First-principles data

r²SCAN on r²SCAN+rVV10 geometries run on free-standing (201) slab of antipolar orthorhombic (Pbca) HfO2 with 5 cation layers, bare slab, Miller indices for a 10.0 × 5.2 × 5.0 Å cell (remark: not checked against measurements; it may have no barrier to the lower form; only metastable) finished: surface formation energy (mean of both faces) = 1.73 J/m2, total energy relative to the bulk m-phase (P21/c) = 843.4 meV per cation, absolute difference in E_vac between the top and bottom surfaces = 0.33 eV
RPBE//rev-vdW-DF2 run on NiSi2 (Fm-3m), (111) surface, outer planes as cut: Si/Ni/Si/Si at depths of 0.0/0.8/1.6/3.1 Å (remark: not checked against measurements) finished: surface formation energy = 0.88 J/m2
HSE06 on r²SCAN+rVV10 geometries run on freestanding (001)-oriented monoclinic Hf0.5Zr0.5O2 (P21/c) thin film with a thickness of 6 cation layers, alternating planes of hafnium and zirconium, uptake of 3 H2O per 27 Å² cell on each face (remark: the same calculation in r2SCAN+rVV10 missed its lab check) finished: surface formation energy (mean of both faces, relative to the crystal and free H2O at 0 K) = -0.24 J/m2, adsorption energy per H2O relative to the bare film (negative if favorable) = -0.984 eV
RPBE//rev-vdW-DF2 run on Rh2Si (Pnma), (001) surface, outer planes as cut: Si/Rh/Rh/Si at depths of 0.0/0.3/1.3/1.6 Å, axes: 5.5 × 3.9 × 7.4 Å (remark: not checked against measurements) finished: surface formation energy (at mid-range chemical potentials) = 1.90 J/m2
DFT (PBEsol) run on copper (Cu) (Fm-3m), (501)-oriented surface, vicinal to (100), no surface reconstruction (remark: not checked against measurements) finished: surface formation energy = 1.91 J/m2 [experimental value: Cu (Fm-3m): mean surface energy 1.65 J/m² (solid-vapor)]
rev-vdW-DF2 run on hafnium monosilicide (HfSi) (Pnma), (110)-oriented surface, outer planes as cut: Si/Si/Hf/Hf at depths of 0.0/0.3/0.7/1.2 Å, axes: 6.9 × 3.8 × 5.2 Å (remark: not checked against measurements) finished: surface formation energy (at mid-range chemical potentials) = 2.05 J/m2, surface formation energy (Si-poor limit) = 2.20 J/m2, surface formation energy (Si-rich limit) = 1.89 J/m2
DFT (PBEsol) run on Al (Fm-3m), (335) surface, unreconstructed, vicinal to (111) (remark: not checked against measurements) finished: surface formation energy = 1.10 J/m2 [experimental value: Al (fcc, Fm-3m): mean surface energy 1.1 J/m²]
RPBE on rescaled PBEsol geometries run on elemental ruthenium (Ru) (P63/mmc), (01-19)-oriented surface, vicinal to (0001), no surface reconstruction (remark: not checked against measurements) finished: surface formation energy = 2.62 J/m2
rev-vdW-DF2 run on IrSi (Pnma), (100) surface, outer planes as cut: Ir2/Si/Si/Ir2 at depths of 0.0/1.0/1.8/2.8 Å, axes: 5.6 × 3.3 × 6.3 Å (remark: not checked against measurements) finished: surface formation energy (at mid-range chemical potentials) = 3.26 J/m2, surface formation energy (Si-poor limit) = 2.97 J/m2, surface formation energy (Si-rich limit) = 3.56 J/m2
PBEsol in Quantum ESPRESSO on r²SCAN+rVV10 geometries run on free-standing brookite TiO2 nanosheet with (010) faces and 8 cation layers, bare slab, Miller indices for a 9.2 × 5.4 × 5.1 Å cell (remark: not checked against measurements) finished: surface formation energy (mean of both faces) = 0.98 J/m2
r²SCAN+rVV10 run on unsupported (011) nanosheet comprising 8 cationic layers of orthorhombic Pbcn-ZrO2, Miller indices referred to a 5.0 × 5.6 × 5.2 Å cell, 2 H2O adsorbed per 38 Å² surface cell on each side (remark: this method missed its lab check; the Pbcn crystal isn't quite a minimum; it may have no barrier to the lower form; only metastable) finished: surface formation energy (mean of both faces, relative to the crystal and free H2O at 0 K) = 0.41 J/m2
PBEsol on r²SCAN+rVV10 geometries run on free-standing (100) nanosheet of β-Ga2O3 (C2/m) containing 6 layers of cations, 2×1 slab supercell, top and bottom each binding 4 H2O per 35 Å² cell, (hkl) in the 12.2 × 3.0 × 5.8 Å setting (remark: the same calculation in r2SCAN+rVV10 missed its lab check) finished: surface formation energy (mean of both faces, relative to the crystal and free H2O at 0 K) = -0.72 J/m2, adsorption energy per H2O relative to the bare film (negative if favorable) = -0.725 eV